Cohesive energy, by material and method

CdCl2-type CoCl2 (R-3m). Calculations give 3.61 eV/atom with r²SCAN+rVV10 and 3.44 eV/atom with r²SCAN. Experiment gives 3.47 eV per atom and 3.42 eV per atom (heats of formation).

SnCl2 (Pnma). Calculations give 3.06 eV/atom with GGA-PBE. Measurements give 870.6 kJ/mol, or 3.008 eV per atom (standard enthalpy of atomisation at 298 K), 3.13 eV per atom (heats of formation) and 217 kcal/mol, or 3.14 eV per atom (298 K).

NaCl-type CaSe. Calculations give 4.79 eV/atom with r²SCAN+rVV10, 4.63 eV/atom with r²SCAN, 4.26 eV/atom with RPA, on the r²SCAN+rVV10 structure, 4.56 eV/atom with diffusion Monte Carlo on cohesion (with LDA's fixed nodes) and 4.52 eV/atom with AFQMC, on the r²SCAN+rVV10 structure. Measurements give 191 kcal/mol, or 4.14 eV per atom (298 K), 185 kcal/mol, or 4.01 eV per atom and 776 kJ/mol, or 4.02 eV per atom (heats of formation).

orthorhombic SrH2. Calculations give 2.89 eV/atom with r²SCAN+rVV10, 2.59 eV/atom with GGA-PBE, 2.82 eV/atom with r²SCAN, 2.8 eV/atom with diffusion Monte Carlo, on the r²SCAN structure and 2.71 eV/atom with RPA, on the r²SCAN structure. Measurements give 2.69 eV per atom.

rock-salt RbCl (Fm-3m). Calculations give 3.09 eV/atom with GGA-PBE, 3.35 eV/atom with r²SCAN+rVV10 and 3.25 eV/atom with r²SCAN. In the lab it is 639 kJ/mol, or 3.31 eV per atom (heats of formation).

B1 CaS. Calculations give 4.6 eV/atom with RPA, on the r²SCAN structure, 5.13 eV/atom with r²SCAN+rVV10, 4.98 eV/atom with r²SCAN, 4.65 eV/atom with GGA-PBE and 4.8 eV/atom with diffusion Monte Carlo, on the r²SCAN structure. Measurements give 4.85 eV per atom (rock-salt).

wurtzite GaN. Calculations give 4.47 eV/atom with r²SCAN, 4.38 eV/atom with RPA, on the r²SCAN structure, 4.63 eV/atom with r²SCAN+rVV10, 4.4 eV/atom with GGA-PBE and 4.61 eV/atom with AFQMC, on the r²SCAN structure. In the lab it is 205.6 kcal/mol, or 4.458 eV per atom (atomization energy per formula unit).

beta-HgS. Calculations give 2.11 eV/atom with r²SCAN+rVV10, 1.77 eV/atom with GGA-PBE and 1.92 eV/atom with r²SCAN. In the lab it is 95 kcal/mol, or 2.06 eV per atom (four-coordinate structure).

rock-salt HfN. Calculations give 7.33 eV/atom with RPA, on the r²SCAN structure, 7.33 eV/atom with the RPA on formation and cohesion (on r²SCAN's orbitals), 7.5 eV/atom with GGA-PBE, 7.45 eV/atom with r²SCAN and 7.71 eV/atom with r²SCAN+rVV10. In the lab it is 8.03 eV per atom (NaCl type), 7.57 eV per atom (cubic, atomization energy from thermochemical data at 298 K) and 371 kcal/mol, or 8.04 eV per atom.

Cs-I. Calculations give 0.78 eV/atom with r²SCAN+rVV10 and 0.68 eV/atom with r²SCAN. Experiment gives 76.5 kJ/mol, or 0.793 eV per atom (atomization energy).

rock-salt ThN (Fm-3m). Calculations give 7.33 eV/atom with GGA-PBE, 7.37 eV/atom with r²SCAN+rVV10 and 7.09 eV/atom with r²SCAN. Measurements give 1426 kJ/mol, or 7.39 eV per atom (heats of formation).

Na (Im-3m). Calculations give 1.08 eV/atom with r²SCAN and 1.13 eV/atom with r²SCAN+rVV10. Measurements give 1.13 eV per atom (bcc).

anti-CdCl2-type Cs2O (R-3m). Calculations give 2.66 eV/atom with r²SCAN+rVV10, 2.52 eV/atom with r²SCAN, 2.55 eV/atom with AFQMC on cohesion (with the RPA's size correction) and 2.52 eV/atom with diffusion Monte Carlo on cohesion (with LDA's fixed nodes). Measurements give 723 kJ/mol, or 2.5 eV per atom (atomization energy of the solid, per formula unit).

ZnI2 (I41/acd). Calculations give 2.2 eV/atom with r²SCAN+rVV10. Experiment gives 1.83 eV per atom.

BI3 (P63/m). Calculations give 2.58 eV/atom with r²SCAN and 2.73 eV/atom with r²SCAN+rVV10. Measurements give 2.38 eV per atom (heats of formation).

beta-quartz SiO2. Calculations give 6.46 eV/atom with r²SCAN and 6.454 eV/atom with AFQMC. Experiment gives 1859 kJ/mol, or 6.422 eV per atom (β-quartz, 873 K, enthalpy of atomisation from thermochemical data).